Computed values

Task: estimate the r²SCAN result for orthorhombic SnSc in #62.
Answer: mean Bader effective charge QB of Sc 1.43 e and mean Bader effective charge QB of Sn -1.43 e

Q: What does r²SCAN give for orthorhombic Al3ZnNb12 in #47?
A: The mean Bader effective charge QB of Nb is 0.12 e, the mean Bader effective charge QB of Zn is -0.81 e and the mean Bader effective charge QB of Al is -0.21 e.